Computed values

With r2SCAN with HSE06 band edges, we obtain for substitutional Mg on the Y site (Mg(Y)) in 2H-YCuO2 [P6_3/mmc] (remark: further charges may be stable) a zero-phonon line energy E_ZPL for capture of an electron by the defect with charge 0 of 3.23 eV, a relaxation energy E_rel (electron capture, initial charge 0) of 0.56 eV, a mean energy of the phonons coupled to electron capture by a center of charge 0 of 58 meV, a lower limit of the Huang-Rhys parameter for electron capture at q = 0 of 9.8, a classical NMP barrier (e⁻ capture, initial charge state 0) of 3.15 eV and a PL peak position for radiative electron capture by the 0 charge state of 2.66 eV.